{"formula": "Pd3AuSn2Sb6", "sg": "R-3", "case": "Cu substitutional on Pd, substitution level 1/6", "xc": "BLYP", "remark": "doubtful: it includes the strain energy of another functional's geometry", "substitutional energy [eV]": 1.25}
{"formula": "Co2ZnSi", "sg": "Cmmm", "xc": "r2SCAN meta-GGA", "ΘD (elastic) [K]": 501.3}